compound	symmetry	case	theory	remark	result
cubic diamond (carbon)	-	O–vacancy complex (O_C–V_C), M_tot = 2 μ_B at q = 0, M_tot = 3 μ_B at q = -1	DFT (r2SCAN)	a lower electronic state was found; the spin is unsure; such values missed their lab check	relaxation energy in charge state 0, from the equilibrium geometry of charge state -1 0.41 eV; Huang–Rhys factor in charge state 0, starting from the geometry of charge state -1 5.4; effective phonon frequency ħΩ for charge state 0 in the 0/-1 configuration coordinate diagram 76 meV; relaxation energy in charge state -1, from the equilibrium geometry of charge state 0 1.22 eV; Huang–Rhys factor in charge state -1, starting from the geometry of charge state 0 16; effective phonon frequency ħΩ for charge state -1 in the 0/-1 configuration coordinate diagram 78 meV
o-hafnium oxide	No. 29	substitutional W on the Hf site (W_Hf), M_tot = 2 μ_B at q = -2, M_tot = 1 μ_B at q = -3	DD-r²SCAN	one charge is never the lowest (negative U); such values missed their lab check	relaxation energy in charge state -2, from the equilibrium geometry of charge state -3 1.33 eV; Huang–Rhys factor in charge state -2, starting from the geometry of charge state -3 61; effective phonon frequency ħΩ for charge state -2 in the -2/-3 configuration coordinate diagram 18 meV; relaxation energy in charge state -3, from the equilibrium geometry of charge state -2 1.32 eV; Huang–Rhys factor in charge state -3, starting from the geometry of charge state -2 65; effective phonon frequency ħΩ for charge state -3 in the -2/-3 configuration coordinate diagram 17 meV
4H-silicon carbide	-	Mg–Si complex (Mg_Si–Si_C), Si on h and C on k, m = 1 μB at charge +1, m = 0 μB at charge 0, q = 0 in a metastable configuration	HISS	it has rearranged away from the named sites; one charge is never the lowest (negative U); such values missed their lab check	relaxation energy in charge state +1, from the equilibrium geometry of charge state 0 0.63 eV; Huang–Rhys factor in charge state +1, starting from the geometry of charge state 0 23; effective phonon frequency ħΩ for charge state +1 in the +1/0 configuration coordinate diagram 25 meV; relaxation energy in charge state 0, from the equilibrium geometry of charge state +1 0.90 eV; Huang–Rhys factor in charge state 0, starting from the geometry of charge state +1 37; effective phonon frequency ħΩ for charge state 0 in the +1/0 configuration coordinate diagram 22 meV
InGaZnO4 (IGZO)	No. 10	Si–vacancy complex (Si_Ga–V_In), ordered-cation cell, In site, coordination number 6 (O), d_avg = 2.19 Å, M = 2 μB (q = 0), M = 1 μB (q = -1)	DFT (r2SCAN)	one charge is never the lowest (negative U); the same atoms are lower as another defect; from an extrapolated curve; such values missed their lab check	relaxation energy in charge state 0, from the equilibrium geometry of charge state -1 0.37 eV; Huang–Rhys factor in charge state 0, starting from the geometry of charge state -1 8.8
zinc-blende aluminum arsenide	-	substitutional Cr on the Al site (Cr_Al), M_tot = 3 μ_B at q = 0, M_tot = 4 μ_B at q = -1	DFT (r2SCAN)	such values missed their lab check	relaxation energy in charge state 0, from the equilibrium geometry of charge state -1 0.18 eV; Huang–Rhys factor in charge state 0, starting from the geometry of charge state -1 10; effective phonon frequency ħΩ for charge state 0 in the 0/-1 configuration coordinate diagram 16 meV; relaxation energy in charge state -1, from the equilibrium geometry of charge state 0 0.17 eV; Huang–Rhys factor in charge state -1, starting from the geometry of charge state 0 9.8; effective phonon frequency ħΩ for charge state -1 in the 0/-1 configuration coordinate diagram 15 meV
antiferrodistortive strontium titanate	-	substitutional Au on the Ti site (Au_Ti), M_tot = 1 μ_B at q = 0, M_tot = 0 μ_B at q = -1	DD-r²SCAN	one charge is never the lowest (negative U); depends on the cell's size; may include a distortion of the host itself; such values missed their lab check	relaxation energy in charge state 0, from the equilibrium geometry of charge state -1 1.20 eV; Huang–Rhys factor in charge state 0, starting from the geometry of charge state -1 46; effective phonon frequency ħΩ for charge state 0 in the 0/-1 configuration coordinate diagram 21 meV; relaxation energy in charge state -1, from the equilibrium geometry of charge state 0 1.25 eV; Huang–Rhys factor in charge state -1, starting from the geometry of charge state 0 48; effective phonon frequency ħΩ for charge state -1 in the 0/-1 configuration coordinate diagram 21 meV
rutile titanium dioxide	-	Ti monovacancy (V_Ti), M_tot = 2 μ_B at q = 0, M_tot = 1 μ_B at q = -1	hybrid DFT (HSE06)	one charge is never the lowest (negative U); depends on the cell's size; such values missed their lab check	relaxation energy in charge state -1, from the equilibrium geometry of charge state 0 1.70 eV
wurtzite GaN	P63mc	Al on Ga's site next to Li on Ga's site, net spin 1 μB at charge -1 and 0 μB at charge -2	DFT (r2SCAN)	from an extrapolated curve; such values missed their lab check	relaxation energy in charge state -1, from the equilibrium geometry of charge state -2 0.38 eV; Huang–Rhys factor in charge state -1, starting from the geometry of charge state -2 9.3
beta-gallium oxide	-	N–vacancy complex (N_O–V_O), O sites: CN = 3 to Ga, d_avg = 1.91 Å, and CN = 4 to Ga, d_avg = 2.01 Å, M = 0 μB (q = +1), 1 μB (q = 0), metastable at q = +1	HISS	one charge is never the lowest (negative U); such values missed their lab check	relaxation energy in charge state +1, from the equilibrium geometry of charge state 0 1.98 eV
ordered Hf0.5Zr0.5O2	No. 7	substitutional Au on the Hf site (Au_Hf), M_tot = 0 μ_B at q = -3, M_tot = 1 μ_B at q = -4	DD-r²SCAN	it has rearranged away from the named sites; one charge is never the lowest (negative U); from an extrapolated curve; such values missed their lab check	relaxation energy in charge state -4, from the equilibrium geometry of charge state -3 1.67 eV; Huang–Rhys factor in charge state -4, starting from the geometry of charge state -3 79
zinc-blende Ge0.5Si0.5	-	substitutional Co on the Si site (Co_Si)	hybrid DFT (HSE06)	unreliable, as a larger cell changes the relaxation energy greatly; this method missed its lab check on levels	relaxation energy for electron capture in charge state 0 0.13 eV
h-boron nitride	-	B monovacancy (V_B), M_tot = 2 μ_B at q = -1, M_tot = 1 μ_B at q = -2	DD-r²SCAN	such values missed their lab check	relaxation energy in charge state -1, from the equilibrium geometry of charge state -2 1.49 eV; relaxation energy in charge state -2, from the equilibrium geometry of charge state -1 0.82 eV
rhombohedral perovskite lanthanum aluminate	-	substitutional Fe on the Al site (Fe_Al), M_tot = 5 μ_B at q = 0, M_tot = 4 μ_B at q = -1	DFT (r2SCAN)	such values missed their lab check	relaxation energy in charge state 0, from the equilibrium geometry of charge state -1 0.90 eV; Huang–Rhys factor in charge state 0, starting from the geometry of charge state -1 21; effective phonon frequency ħΩ for charge state 0 in the 0/-1 configuration coordinate diagram 35 meV; relaxation energy in charge state -1, from the equilibrium geometry of charge state 0 0.87 eV; Huang–Rhys factor in charge state -1, starting from the geometry of charge state 0 20; effective phonon frequency ħΩ for charge state -1 in the 0/-1 configuration coordinate diagram 34 meV
wurtzite AlN	P63mc	Ti on Al's site next to interstitial H, net spin 0 μB at charge 0 and 1 μB at charge -1	DFT (r2SCAN)	such values missed their lab check	relaxation energy in charge state 0, from the equilibrium geometry of charge state -1 0.72 eV; Huang–Rhys factor in charge state 0, starting from the geometry of charge state -1 8.4; effective phonon frequency ħΩ for charge state 0 in the 0/-1 configuration coordinate diagram 78 meV; relaxation energy in charge state -1, from the equilibrium geometry of charge state 0 0.71 eV; Huang–Rhys factor in charge state -1, starting from the geometry of charge state 0 8.6; effective phonon frequency ħΩ for charge state -1 in the 0/-1 configuration coordinate diagram 75 meV
monoclinic ZrO2	P21/c	interstitial O, net spin 1 μB at charge +1 and 0 μB at charge 0	hybrid DFT (HSE06)	one charge is never the lowest (negative U); from an extrapolated curve; such values missed their lab check	relaxation energy in charge state +1, from the equilibrium geometry of charge state 0 1.31 eV
wurtzite zinc oxide	-	Na–vacancy complex (Na_Zn–V_O), M_tot = 1 μ_B at q = 0, M_tot = 0 μ_B at q = -1	HISS	one charge is never the lowest (negative U); such values missed their lab check	relaxation energy in charge state 0, from the equilibrium geometry of charge state -1 1.29 eV; Huang–Rhys factor in charge state 0, starting from the geometry of charge state -1 73; effective phonon frequency ħΩ for charge state 0 in the 0/-1 configuration coordinate diagram 16 meV; relaxation energy in charge state -1, from the equilibrium geometry of charge state 0 1.17 eV; Huang–Rhys factor in charge state -1, starting from the geometry of charge state 0 49; effective phonon frequency ħΩ for charge state -1 in the 0/-1 configuration coordinate diagram 21 meV
beta-silicon nitride	No. 176	C–Ge complex (C_Si–Ge_Si), spin magnetic moments of 1 and 0 μB in charge states +1 and 0, respectively, metastable in charge state 0	DFT (r2SCAN)	from an extrapolated curve; such values missed their lab check	relaxation energy in charge state +1, from the equilibrium geometry of charge state 0 1.19 eV
sinoite (disilicon dinitride oxide)	-	substitutional Ni on the Si site (Ni_Si), M_tot = 3 μ_B at q = -1, M_tot = 2 μ_B at q = -2	hybrid DFT (HSE06)	such values missed their lab check	relaxation energy in charge state -1, from the equilibrium geometry of charge state -2 0.87 eV; Huang–Rhys factor in charge state -1, starting from the geometry of charge state -2 17; effective phonon frequency ħΩ for charge state -1 in the -1/-2 configuration coordinate diagram 42 meV; relaxation energy in charge state -2, from the equilibrium geometry of charge state -1 0.87 eV; Huang–Rhys factor in charge state -2, starting from the geometry of charge state -1 17; effective phonon frequency ħΩ for charge state -2 in the -1/-2 configuration coordinate diagram 42 meV
zinc-blende GaP	F-43m	Os on Ga's site, net spin 2 μB at charge -1 and 3 μB at charge -2	HISS	the spin is unsure; such values missed their lab check	relaxation energy in charge state -1, from the equilibrium geometry of charge state -2 0.17 eV; Huang–Rhys factor in charge state -1, starting from the geometry of charge state -2 8.4; effective phonon frequency ħΩ for charge state -1 in the -1/-2 configuration coordinate diagram 19 meV; relaxation energy in charge state -2, from the equilibrium geometry of charge state -1 0.16 eV; Huang–Rhys factor in charge state -2, starting from the geometry of charge state -1 8.0; effective phonon frequency ħΩ for charge state -2 in the -1/-2 configuration coordinate diagram 18 meV
diamond cubic Si	Fd-3m	Ga on Si's site next to In on Si's site, net spin 1 μB at charge -1 and 0 μB at charge -2	HISS	the pair isn't bound at some charges; such values missed their lab check	relaxation energy in charge state -1, from the equilibrium geometry of charge state -2 0.20 eV; Huang–Rhys factor in charge state -1, starting from the geometry of charge state -2 8.7; effective phonon frequency ħΩ for charge state -1 in the -1/-2 configuration coordinate diagram 23 meV; relaxation energy in charge state -2, from the equilibrium geometry of charge state -1 0.21 eV; Huang–Rhys factor in charge state -2, starting from the geometry of charge state -1 7.9; effective phonon frequency ħΩ for charge state -2 in the -1/-2 configuration coordinate diagram 26 meV
α-alumina	No. 167	substitutional Nb on the Al site (Nb_Al), M_tot = 2 μ_B at q = 0, M_tot = 3 μ_B at q = -1	DD-r²SCAN	such values missed their lab check	relaxation energy in charge state 0, from the equilibrium geometry of charge state -1 1.16 eV; Huang–Rhys factor in charge state 0, starting from the geometry of charge state -1 13; effective phonon frequency ħΩ for charge state 0 in the 0/-1 configuration coordinate diagram 79 meV; relaxation energy in charge state -1, from the equilibrium geometry of charge state 0 1.14 eV; Huang–Rhys factor in charge state -1, starting from the geometry of charge state 0 13; effective phonon frequency ħΩ for charge state -1 in the 0/-1 configuration coordinate diagram 76 meV
zinc-blende gallium arsenide	No. 216	Te–vacancy complex (Te_As–V_Ga), M_tot = 2 μ_B at q = 0, M_tot = 1 μ_B at q = -1	DFT (r2SCAN)	depends on the cell's size; such values missed their lab check	relaxation energy in charge state 0, from the equilibrium geometry of charge state -1 0.08 eV; Huang–Rhys factor in charge state 0, starting from the geometry of charge state -1 6.0; effective phonon frequency ħΩ for charge state 0 in the 0/-1 configuration coordinate diagram 11 meV; relaxation energy in charge state -1, from the equilibrium geometry of charge state 0 0.09 eV; Huang–Rhys factor in charge state -1, starting from the geometry of charge state 0 6.6; effective phonon frequency ħΩ for charge state -1 in the 0/-1 configuration coordinate diagram 13 meV
cassiterite (tin dioxide)	-	substitutional Ir on the Sn site (Ir_Sn), M_tot = 2 μ_B at q = +1, M_tot = 1 μ_B at q = 0	DFT (r2SCAN)	such values missed their lab check	relaxation energy in charge state +1, from the equilibrium geometry of charge state 0 0.61 eV; Huang–Rhys factor in charge state +1, starting from the geometry of charge state 0 11; effective phonon frequency ħΩ for charge state +1 in the +1/0 configuration coordinate diagram 47 meV; relaxation energy in charge state 0, from the equilibrium geometry of charge state +1 0.61 eV; Huang–Rhys factor in charge state 0, starting from the geometry of charge state +1 11; effective phonon frequency ħΩ for charge state 0 in the +1/0 configuration coordinate diagram 47 meV
quartz (silica)	No. 154	C–K complex (C_O–K_i), spin magnetic moments of 2 and 1 μB in charge states +1 and 0, respectively, metastable in charge state 0	DD-r²SCAN	such values missed their lab check	relaxation energy in charge state +1, from the equilibrium geometry of charge state 0 1.30 eV; Huang–Rhys factor in charge state +1, starting from the geometry of charge state 0 37; effective phonon frequency ħΩ for charge state +1 in the +1/0 configuration coordinate diagram 28 meV; relaxation energy in charge state 0, from the equilibrium geometry of charge state +1 1.24 eV; Huang–Rhys factor in charge state 0, starting from the geometry of charge state +1 33; effective phonon frequency ħΩ for charge state 0 in the +1/0 configuration coordinate diagram 30 meV
cubic Sc2O3	Ia-3	vacancy of Sc, on the Sc site with 6 O neighbours at a mean 2.12 Å, net spin 1 μB at charge -2 and 0 μB at charge -3	hybrid DFT (HSE06)	one charge is never the lowest (negative U); such values missed their lab check	relaxation energy in charge state -2, from the equilibrium geometry of charge state -3 1.02 eV; Huang–Rhys factor in charge state -2, starting from the geometry of charge state -3 19; effective phonon frequency ħΩ for charge state -2 in the -2/-3 configuration coordinate diagram 46 meV; relaxation energy in charge state -3, from the equilibrium geometry of charge state -2 1.35 eV; Huang–Rhys factor in charge state -3, starting from the geometry of charge state -2 24; effective phonon frequency ħΩ for charge state -3 in the -2/-3 configuration coordinate diagram 52 meV
hexagonal La2O3	P-3m1	N on O's site, net spin 2 μB at charge +3 and 1 μB at charge +2	DFT (r2SCAN)	one charge is never the lowest (negative U); such values missed their lab check	relaxation energy in charge state +3, from the equilibrium geometry of charge state +2 1.07 eV; Huang–Rhys factor in charge state +3, starting from the geometry of charge state +2 40; effective phonon frequency ħΩ for charge state +3 in the +3/+2 configuration coordinate diagram 22 meV; relaxation energy in charge state +2, from the equilibrium geometry of charge state +3 1.18 eV; Huang–Rhys factor in charge state +2, starting from the geometry of charge state +3 47; effective phonon frequency ħΩ for charge state +2 in the +3/+2 configuration coordinate diagram 20 meV
zinc-blende cadmium telluride	-	substitutional Re on the Cd site (Re_Cd), M_tot = 1 μ_B at q = +2, M_tot = 0 μ_B at q = +1	DD-r²SCAN	such values missed their lab check	relaxation energy in charge state +2, from the equilibrium geometry of charge state +1 0.17 eV; Huang–Rhys factor in charge state +2, starting from the geometry of charge state +1 14; effective phonon frequency ħΩ for charge state +2 in the +2/+1 configuration coordinate diagram 11 meV; relaxation energy in charge state +1, from the equilibrium geometry of charge state +2 0.19 eV; Huang–Rhys factor in charge state +1, starting from the geometry of charge state +2 14; effective phonon frequency ħΩ for charge state +1 in the +2/+1 configuration coordinate diagram 12 meV
rutile germanium dioxide	-	substitutional Ru on the Ge site (Ru_Ge), M_tot = 2 μ_B at q = 0, M_tot = 1 μ_B at q = -1	hybrid DFT (HSE06)	such values missed their lab check	relaxation energy in charge state 0, from the equilibrium geometry of charge state -1 0.74 eV; Huang–Rhys factor in charge state 0, starting from the geometry of charge state -1 9.2; effective phonon frequency ħΩ for charge state 0 in the 0/-1 configuration coordinate diagram 75 meV; relaxation energy in charge state -1, from the equilibrium geometry of charge state 0 0.74 eV; Huang–Rhys factor in charge state -1, starting from the geometry of charge state 0 9.2; effective phonon frequency ħΩ for charge state -1 in the 0/-1 configuration coordinate diagram 74 meV
zinc-blende gallium antimonide	No. 216	Sb-on-Ga antisite (Sb_Ga), M_tot = 1 μ_B at q = +1, M_tot = 0 μ_B at q = 0	hybrid DFT (HSE06)	such values missed their lab check	relaxation energy in charge state +1, from the equilibrium geometry of charge state 0 0.06 eV; Huang–Rhys factor in charge state +1, starting from the geometry of charge state 0 5.9; effective phonon frequency ħΩ for charge state +1 in the +1/0 configuration coordinate diagram 10 meV; relaxation energy in charge state 0, from the equilibrium geometry of charge state +1 0.06 eV; Huang–Rhys factor in charge state 0, starting from the geometry of charge state +1 5.5; effective phonon frequency ħΩ for charge state 0 in the +1/0 configuration coordinate diagram 10 meV